DFT results

crystal; symmetry; method; hole mass (harmonic mean over directions) [m_e]
rhombohedral Ga2InBiO6; R3; r2SCAN; 2.295